First-principles data

With LDA+SOC, we obtain for InMgRhZr (F-43m) a formation enthalpy of -0.52 eV per atom. Calculations on the (001) face of rocksalt NpS (film thickness 8.1 Å) with HSE06 hybrid DFT yield a work function of 2.12 eV. Calculations on lead at the tin position in rocksalt SeSn (1-in-16 replacement) with r2SCAN meta-GGA yield an a of 6.010 angstrom, a doped-site bond distance d_avg, averaged over the 6 nearest neighbours of 3.046 angstrom and a volumetric strain based on volume per atom of 0.514 %. With DFT (PBEsol), we obtain for B2Mo3 (P4/mbm) a DOS near EF (about ±0.4 eV) of 0.525 states/eV per atom.